orthorhombic thallium silver fluoride (TlAgF$_4$) (#65) | r²SCAN shifted to the HSE06 gap | RI at 589 nm (along a): 2.21 | RI at 589 nm (along b): 1.97 | refractive index n in the crystallographic c direction at λ = 589 nm: 1.95